Crystal	Symmetry	Case	Method	Remark	Result
the gas-phase reaction In(allyl)Cl2 → InCl2 + allyl	-	-	ωB97M-V//PBE0-D3(BJ) in PySCF	not checked against measurements	bond dissociation enthalpy (BDE) at 298 K 194.0 kJ/mol
reaction H2* → 2 H* on Si-terminated tetragonal MoSi2(112) precovered with 16.9 F per nm²	-	periodic surface cell of 1.24 square nanometres	rev-vdW-DF2	not checked against measurements; the surface itself rearranges; may include a further rebuilding of the surface	reaction energy at infinite separation of the adsorbed species 0.04 eV
a-In–Ga–Zn–O with cation ratio In:Ga:Zn = 1:3:2	-	Ga atom (bonded to 4 O; 3.67 Å from the defect) at interstitial H (charge +1; as a hydroxyl; nearest metals Zn at 2.4 Å, Ga at 2.4 Å, In at 2.7 Å, Zn at 3.1 Å and In at 3.1 Å)	r2SCAN	such values missed their lab check; a learned potential made the glass	⁷¹Ga C_Q 9.8 MHz; EFG asymmetry parameter η 0.20
attack by H$_{3}$PO$_{4}$(aq) on the SiON model cluster Si(NH$_{2}$)$_{2}$(OH)-OSiH$_{3}$ with rupture of the Si–O bond	-	with 3 extra explicit water molecules and 1 M etchant, via an associative route	LC-ωPBE-D3(BJ)/SMD//B3LYP-D4	this method missed its lab check; probably overstates the barrier, as another protonated group would leave first; a lower path may exist	Gibbs free energy barrier at 25 °C (largest rise from the reactants or any preceding minimum) 75.6 kJ/mol; log10(k$_{Eyring}$/s⁻¹) per bond at 25 °C with 1 mol/L etchant -0.5
the reaction SiF* + H* → HF* + Si* on Si-terminated NiSi2(111)	-	-	rev-vdW-DF2	-	transition-state F–Si bond length for the bond being broken 2.01 Å; TS F···H distance (bond formation) 1.16 Å; ν$_{imag}$ of the transition state (magnitude, slab frozen) 934 cm^-1; net Bader charge on the adsorbate in the activated complex 0.16 e; zero-point energy correction to the forward activation energy -0.11 eV
C at the Σ5 (310)[001] symmetric tilt grain boundary in fcc Rh	-	one solute atom per 0.91 nm²	r2SCAN	not checked against measurements	ΔE$_{seg}$,FS from interstitial bulk Rh, minimum-energy site on either fracture surface, negative if bound -1.41 eV
reaction LaOBr(g) + e⁻ → LaO⁻(g) + Br(g)	-	-	PBE0-D3(BJ)//ωB97X-D3(BJ)	not checked against measurements	thermochemical onset at 0 K 3.41 eV
gaseous TiCp	-	name: (cyclopentadienyl)titanium	binary-encounter-Bethe (BEB) theory on Hartree-Fock orbitals with an ωB97M-V threshold	not checked against measurements; Hartree-Fock's electronic state may differ from DFT's; a ground state's spin is unsure	Maxwell-averaged electron ionisation rate coefficient ⟨σv⟩ at T$_{e}$ = 2 eV 3.2e-15 m³/s; Maxwell-averaged electron ionisation rate coefficient ⟨σv⟩ at T$_{e}$ = 3 eV 1.2e-14 m³/s; Maxwell-averaged electron ionisation rate coefficient ⟨σv⟩ at T$_{e}$ = 5 eV 4.2e-14 m³/s; Maxwell-averaged electron ionisation rate coefficient ⟨σv⟩ at T$_{e}$ = 10 eV 1.4e-13 m³/s
TiAl	P4/mmm	unsupported nanowire of diameter 0.78 nm with its axis along [001], made, indices of the four-atom cell, 12 atoms per repeat, as Al6Ti6	PBEsol on rescaled r²SCAN geometries	this method missed its lab check on elements' work functions	work function 3.47 eV
Ge-substituted InGaZnO$_{4}$ (R3m, 25% of the Ga sublattice, 3.1×10²¹ cm⁻³)	-	non-SOC calculation, crystal with distinct Ga and Zn layers, ordered array of charge-neutral dopants, undoped lattice constants from r2SCAN	TASK on r²SCAN geometries	not checked against measurements	E$_{F}$ − E$_{CBM}$ of the pure host at equal electron concentration with a homogeneous compensating background charge 1.933 eV
clean RuAl(110) surface	-	surface Ru atom (bonded to H, 6 Al and 4 Ru, and to C and Hf of the adsorbate; 0.2 Å above the adsorbate-free surface's top heavy atom) beside reacted HfCp(NMe2)3 (split into C11H22HfN3 (on Al and Ru) and H (on Ru)), areal coverage of 1.00 per square nanometer	PBEsol ΔSCF on r²SCAN+rVV10 geometries	its lab check passed, but had no case like this; other products may be lower	Ru 3d5/2 relative binding energy (substrate line set to zero) 0.65 eV
gaseous GaHEt	-	name: ethylhydridogallium	ωB97M-V//ωB97X-D3(BJ)	not checked against measurements	VIE 7.27 eV; adiabatic IE 6.29 eV; EA_v 0.63 eV; AEA 1.08 eV; E(neutral) − E(anion) at the anion's equilibrium geometry 1.38 eV
N-doped Pca2₁ HfO$_{2}$ with N substituting on 9.38% of the anion sublattice and compensating O vacancies on 4.69% of O sites	-	stress-free Hf$_{32}$O$_{55}$N$_{6}$ cell, monodomain, 1 = long axis, 3 = polarization direction with fluorite as the nonpolar reference	PBEsol	not checked against measurements	stiffness matrix element C44 74 GPa; stiffness matrix element C55 71 GPa; stiffness matrix element C66 100 GPa
HfZrO$_{4}$	Pc	point defect F$_{O}$, polar orthorhombic phase, Hf and Zr in alternate (001) planes, charge +1, on the O site with 2 Hf at 2.04 to 2.13 Å and 1 Zr at 2.17 Å, atom: Hf with 6 O at 2.09 to 2.21 Å and 1 F at 2.14 Å, 2.1 Å from the defect	r2SCAN	-	ground-state Bader charge of Hf 2.67 e; change in Hf Bader charge relative to the perfect crystal 0.01 e
butanal adsorbed on β-Si3N4(0001) with 6.0 F and 6.0 NH per nm²	-	intact molecule, surface coverage 0.67 nm^-2	RPBE-D3//r²SCAN+rVV10	not checked against measurements	adsorption energy (negative if bound) -0.57 eV
coincidence interface of NiAl(110) with two sheets of graphene	-	commensurate 9:20 surface cells, θ = 30°, ε(graphene) = 0.8%, -1.2%	r2SCAN	this method missed its lab check; an idealized interface	W$_{adh}$ 0.08 J/m^2